Task: estimate the GGA-PBEsol result for Pt₄AgTi₃Cu₂ (Pmmm).
Answer: transverse speed of sound in a polycrystal 2.317 km/s and elastic Debye temperature 317.3 K

Q: What does GGA-PBEsol give for Zn₄STe₃ (Cm)?
A: The transverse speed of sound in a polycrystal is 2.172 km/s and the elastic Debye temperature is 245.2 K.

Task: estimate the PET-OMat-S (machine-learned potential) result for Nb₅VN₃ (Cm).
Answer: transverse speed of sound in a polycrystal 3.607 km/s and elastic Debye temperature 507.1 K

Task: estimate the GGA-PBEsol result for Zn₂SnTeSe₃ (Cm).
Answer: transverse speed of sound in a polycrystal 1.967 km/s and elastic Debye temperature 219.2 K

Task: estimate the GGA-PBEsol result for Al₂SbAs (P4̄m2) (superlattice, 1/1 stacking).
Answer: transverse speed of sound in a polycrystal 2.883 km/s and elastic Debye temperature 322.9 K

Q: What does HSE06 hybrid DFT give for Cr₄Ir₃Rh (I4/mmm)?
A: The transverse speed of sound in a polycrystal is 3.745 km/s and the elastic Debye temperature is 531.5 K.

Q: What does GGA-PBEsol give for Ca₄CoCuAg₂N₂ (I4/mmm)?
A: The transverse speed of sound in a polycrystal is 2.857 km/s and the elastic Debye temperature is 361.6 K.

Task: estimate the MACE-MPA-0 (machine-learned potential) result for TlIn₃P₂Bi₂ (C2).
Answer: transverse speed of sound in a polycrystal 1.464 km/s and elastic Debye temperature 153.1 K